Calculated properties

compound; case; functional; remark; lowest principal value of the elastic dipole (positive if it expands the crystal) (charge 0) [eV]; middle principal value of the elastic dipole (positive if it expands the crystal) (charge 0) [eV]; highest principal value of the elastic dipole (positive if it expands the crystal) (charge 0) [eV]
3C-silicon carbide; H_{i}-Vac_{Si} complex, charge-state-specific ground-state geometry; HSE06; "the spin is unsure; not checked against measurements"; 4.3; 6.2; 7.2